Simulation summary

Within r2SCAN+rVV10, the reaction Mo(cht)(CO)3 → Mo(cht)(CO)2* + CO* (Mo(cht)(CO)3 = tricarbonyl(cycloheptatriene)molybdenum) at a full inhibitor layer of butanethiol (bound by BuSH → C4H9S* + ½ H2; 5.9 per nm²), less one molecule per cell, on bare (110) face of molybdenum (slab cell with a surface area of 1.54 nm²) (remark: not checked against measurements; a higher saddle may lie on the way; from a constrained structure, not a true saddle; other bonds change too; the inhibitors move aside, over an unknown barrier; the top may be a constrained point on the way into the layer) is found to have a transition-state energy relative to the separated reactants of 1.52 eV and a ΔE‡ shift of the TS level by the inhibitor (inhibited − uninhibited, best site on each) of 7.12 eV.

Within r2SCAN+rVV10, single Sr atom on a freestanding 1L graphene sheet with no defects (at its landing site) (remark: this method missed its lab check) is found to have a distance from the sheet's mid-plane of 2.48 Å.

Within DD-r2SCAN, a substitutional As atom adjacent to a substitutional N atom in carbon in Fd-3m (most favourable atomic arrangement for each defect charge) (remark: the pair may not be bound) is found to have a lowest diagonal component of the elastic dipole tensor in its principal axes, for charge state +2 and a Fermi level at the valence band edge (positive if it swells the crystal) of 29.3 eV, an intermediate principal component of the defect elastic dipole in charge state +2, Fermi energy at the valence-band maximum, positive for a defect that expands the host of 32.6 eV and a most positive principal value of the elastic dipole tensor for charge state +2, Fermi level pinned at the VBM (positive for an expansive defect) of 32.6 eV.

(benzene)(1,3-cyclohexadiene)ruthenium adsorbed on Si(100)-(2×1), with one H on each dimer atom (associative (non-dissociative) adsorption at 0.85 nm⁻²) was studied in r2SCAN+rVV10 (remark: not checked against measurements), where its binding energy to the surface (negative if bound) equals -0.58 eV.

Within HISS, N occupying the oxygen site in a-In2O3 (at an O site with original In–O bond lengths of 2.09, 2.14 and 2.17 Å, E_F at the CBM, referenced to ½N2 and ½O2) (remark: a learned potential made the glass; not checked against measurements, and a related check on crystals missed; a single hole may be bound too weakly; one site in one model) is found to have a ΔE_f (charge 0) of 4.38 eV.

Within HSE06 on r2SCAN geometries, an H atom (neighbours Zn at 1.81 Å (which has 5 O), Zn at 1.83 Å (4 O); nearest O at 2.18 and 2.52 Å) with the most spin in its sphere at interstitial H (charge 0; as H on metal; nearest metals Zn at 1.8 Å, Zn at 1.8 Å, Ga at 2.9 Å, Ga at 2.9 Å and Zn at 3.2 Å) in amorphous In-Ga-Zn oxide (In:Ga:Zn = 1:3:6) (remark: a learned potential made the glass; the structure isn't a minimum in HSE06; this form is never the stable one in HSE06) is found to have a s-orbital spin population in the atom's PAW sphere of 0.235 electrons.

F adatom on Al-terminated RuAl(100) was studied in rev-vdW-DF2 (remark: this method missed its lab check on binding energies), where its ΔG of adsorption at 200 °C and a pressure of 10 Pa, harmonic adsorbate model equals -4.93 eV, its ΔG of adsorption at 300 °C and a pressure of 10 Pa, harmonic adsorbate model equals -4.73 eV and its ΔG of adsorption at 400 °C and a pressure of 10 Pa, harmonic adsorbate model equals -4.53 eV.

Within PBEsol, a 3-atom Ir cluster on bare TiN(100) (lowest form found, unreacted with the surface) (remark: the same calculation in r2SCAN+rVV10 missed its lab check) is found to have an energy gain per atom on clustering of isolated adatoms (positive if clustering is favorable) of 0.89 eV, a single-atom removal energy, referenced to an isolated adatom on the surface of 1.49 eV, an E/atom above the bulk metal of 2.19 eV and an average binding energy per atom of the supported cluster, free-atom reference (positive = bound) of 6.18 eV.

Within PBE0-D3(BJ)//ωB97X-D3(BJ), the prereaction complex for gas-phase formation of Ir(CH3O)F5 and HF from IrF6 and CH3OH by protonolysis (quartet state) (remark: not checked against measurements; strong spin-orbit coupling is left out) is found to have an enthalpy relative to the separated reactants at 298 K of -8.4 kJ mol⁻¹.

Within transition-state theory on r2SCAN+rVV10, a lone copper adatom at an A step on Cu(111) whose edge has indium in every second site (remark: this method missed its lab check on barriers; the adatom is metastable, as it's lower once it enters or rearranges the surface; the added element's arrangement is assumed; the prefactor is assumed, and may be tenfold off; only a scale, as the barrier is under 3 kT) is found to have a push-out rate per path for descending the step at 400 °C of 1.1e+11 s⁻¹.

Y on the Hf sublattice at the 180° domain boundary on (100) in polar orthorhombic HfO2 (Pca2_1, No. 29) (tetragonal order retained and polar layers in registry across the DW, defect charge -1, site (0.5, 0, 0.5) of the nonpolar reference cell, 1 defect/51 Å² of DW) was studied in PBEsol on r2SCAN+rVV10 geometries (remark: not checked against measurements; the fixed cell favours places midway through a step; uncorrected for its images' field, which can attract the wall), where its defect–domain-wall binding energy (positive = attractive) equals 0.036 eV.

Within HSE06 (partly with r2SCAN force constants) + T-matrix and Boltzmann transport, Rh incorporated on the Al sublattice in alpha-aluminum(III) oxide in R-3c (neutral defect, directionally averaged) (remark: the same calculation in r2SCAN missed its lab check) is found to have a threshold defect concentration (10% decrease in lattice thermal conductivity κ_lat, 300 K) of 4.3e+19 per cm³ and a threshold defect concentration (50% decrease in lattice thermal conductivity κ_lat, 300 K) of 7.1e+20 per cm³.

the splitting of the Si(OH)-Si bond by OH⁻ at a (111)-type corner atom of a water-solvated ten-atom silicon cage with dangling bonds saturated by hydrogen (with 3 extra water molecules treated explicitly, 1 mol L⁻¹ etchant, direct pathway involving no adduct) was studied in r2SCAN-D4/SMD//B3LYP-D4 (remark: this method missed its lab check; the change with temperature is unreliable; a lower path may exist), where its per-bond log10 TST rate (rate in s⁻¹) for 1 M etchant at T = 80 °C equals 0.3.

a free-standing (101) film of 6 cation layers cut from polar orthorhombic (Pmn21) HfO2 (indexed on a 3.4 × 5.1 × 3.8 Å cell, with 1 × (OH⁻ added on the positive face and H⁺ added on the negative face) per 26 Å² cell, faces named by its polarization as cut) was studied in r2SCAN+rVV10 (remark: not checked against measurements; the film left that phase as it relaxed, and what it became depends on the search), where its effective coordination number in cation layer 1, counted from the positively polarized surface equals 5.5, its effective coordination number in cation layer 2, counted from the positively polarized surface equals 6.8, its effective coordination number in cation layer 3, counted from the positively polarized surface equals 6.8, its effective coordination number in cation layer 4, counted from the positively polarized surface equals 6.7, its effective coordination number in cation layer 5, counted from the positively polarized surface equals 6.7 and its effective coordination number in cation layer 6, counted from the positively polarized surface equals 5.8.

the aqueous conversion of [Ta(C4H3O6)(OH)3]⁻ (distorted octahedral, singlet, ligand bound by 1 alcohol O and 2 carboxyl O, protonated at alcohol O) to [Ta(C4H4O6)(OH)4]⁻ (octahedral, singlet, ligand bound by 1 alcohol O and 1 carboxyl O, protonated at alcohol O and carboxyl O) (balanced by liquid water; ligand, in any protonation state: L-tartrate) was studied in r2SCAN-D4/SMD//B3LYP-D4 with no outer waters (remark: not checked against measurements), where its standard Gibbs energy change (ΔG°, 25 °C) equals 16.7 kJ mol⁻¹.

Within DD-RSH-CAM, Sn on S's site in 2H-MoS2 in P63/mmc is found to have a zero-phonon line energy E_ZPL for capture of an electron by the defect with charge 0 of 0.82 eV, a relaxation energy for electron capture in charge state 0 of 0.15 eV, an average vibrational quantum for electron capture by a centre of charge 0 of 25 meV, a lower bound on the Huang–Rhys factor S for electron capture in charge state 0 of 6.0, a classical electron capture barrier ΔE_b (initial charge 0) of 0.76 eV and a peak photon energy emitted if electron capture by the 0 charge state is radiative of 0.67 eV.

Within HISS, a C interstitial in zinc-blende SiGe (ordered alloy, total magnetic moment 0 μB for q = 0 and 1 μB for q = -1) (remark: this method missed its lab check) is found to have a (-/0) CTL above the VBM of 1.06 eV and a (-/0) CTL below the CBM of 0.29 eV.

Within r2SCAN, amorphous InGaZnO4 containing an H_i defect (mean for O sites with a first coordination shell of 1 In, 1 Ga and 2 Zn) (remark: a learned potential made the glass; not checked against measurements) is found to have an energy relative to the average O site, charge +1 of 0.09 eV.

the aqueous cleavage of the Si-N bond of Si(OH)3-N(SiH3)2 (a cluster model of silicon nitride) by OH⁻ (3 further explicit waters, etchant at 1 mol/L, associative path) was studied in LC-ωPBE-D3(BJ)/SMD//B3LYP-D4 (remark: this method missed its lab check; the change with temperature is unreliable; ωB97M-V's Si-N barriers are far below those from measured etch rates), where its per-bond log10 TST rate (rate in s⁻¹) for 1 M etchant at T = 80 °C equals 1.1.

Interstitial Na in α-Ga2O3 in R-3c was studied in r2SCAN, where its d_min(Na–O), q = +1 equals 2.10 Å.

The reaction HfCp2Me2 → Hf(C5H5)2Me* + Me* (HfCp2Me2 = bis(cyclopentadienyl)dimethylhafnium) at a full inhibitor layer of 3-hexyne (bound by hexyne → C6H9* + ½ H2; 3.4 per nm²) on bare (110) face of tungsten (slab cell with a surface area of 1.48 nm²) was studied in r2SCAN+rVV10, where its q_Bader of the reacting W atom at the transition state equals 0.33 e, its q_Bader of the reacting Hf atom at the transition state equals 2.06 e and its q_Bader of the reacting C atom at the transition state equals -0.46 e.

Within r2SCAN molecular dynamics, the recoil ejection of O from the surface of rearranged form of amorphous SiO2 with OH (kick along the outward normal to the O atom, which has 2 O-Si bonds to the surface and lies 1.59 Å below the highest atom, 1.45 nm² cell at 0 K) (remark: not checked against measurements; a learned potential made the glass) is found to have a minimum recoil kinetic energy needed to escape the surface of 12.2 eV and a threshold recoil energy normalized to the frozen-atom removal energy of 1.31.

the gas-phase dissociative electron attachment e⁻ + SnMe3(OH) → SnMe3 + OH⁻ was studied in PBE0-D3(BJ)//ωB97X-D3(BJ) (remark: not checked against measurements), where its thermodynamic threshold (T = 0 K) equals 2.36 eV.

orthorhombic cupric telluride (r2SCAN-relaxed structure, a < b < c) was studied in r2SCAN + SOC (remark: without dispersion, so weakly bound layers or chains may lie too far apart; the lattice has imaginary phonons at 295 K in one or more functionals), where its a-axis ρ₀λ figure of merit in the constant-mean-free-path approximation equals 9.46 ×10⁻¹⁶ Ω m², its ρ₀λ product along b (constant mean free path approximation) equals 13.7 ×10⁻¹⁶ Ω m², its (ρ₀λ)_c, constant mean free path equals 586 ×10⁻¹⁶ Ω m² and its resistivity-mean free path product ρλ in the constant-λ approximation (from the orientationally averaged conductivity) equals 16.6 ×10⁻¹⁶ Ω m².